When a MnSb(10$\bar{1}$0)/GeS(001) stack is calculated with r²SCAN+rVV10, the minimum interfacial distance is 2.49 Å and the interfacial dipole energy is -0.0608 eV.
When Nb$_{2}$O$_{5}$(001) with an YOF(0001) overlayer is calculated with r²SCAN+rVV10 with HSE06 band edges, the valence band offset (YOF relative to Nb$_{2}$O$_{5}$) is 0.236 eV and the conduction band offset (YOF relative to Nb$_{2}$O$_{5}$) is 2.79 eV.
We ran r²SCAN+rVV10 on a Co$_{2}$MnSi(110)/cubic ZnS(110) stack and found that its minimum interfacial distance is 2.25 Å and its interfacial dipole energy is 0.894 eV.
When a MgSiN$_{2}$(010)/Si$_{2}$N$_{2}$O(110) stack is calculated with r²SCAN+rVV10, the work of separation W$_{sep}$ is 4.22 J/m^2, the minimum interfacial distance is 1.68 Å and the interfacial dipole energy is -0.159 eV.